DFT results

According to r²SCAN (VASP), Tl on Si's site at the I3 (T2) stacking fault on (0001) in hexagonal Si in P63/mmc, hexagonal (q = -1) has a Bader charge of Tl at the site nearest the fault plane of -0.3 e, a d_min(Tl–Si) at the site closest to the fault plane of 2.521 Å, a Tl off-site displacement (site nearest the fault plane) of 0.02 Å, a net atomic charge of Tl from Bader analysis, far from the fault of -0.3 e, a shortest nearest-neighbour distance d(Tl–Si) at a site remote from the fault of 2.529 Å and an off-center displacement of Tl far from the fault of 0.02 Å.
According to DFT (r2SCAN), Tl on In's site at the antiphase boundary on (110) in cubic InAs in F-43m, cubic (with an in-plane translation away from the ideal structure, q = 0) has a Bader charge of Tl at the site nearest the fault plane of 0.24 e, a d_min(Tl–X) at the site nearest the fault plane, X = any neighboring atom of 2.723 Å, a net atomic charge of Tl from Bader analysis, far from the fault of 0.45 e, a shortest interatomic distance to Tl at a site far from the fault of 2.698 Å and a relaxation volume far from the fault of 3.8 Å^3.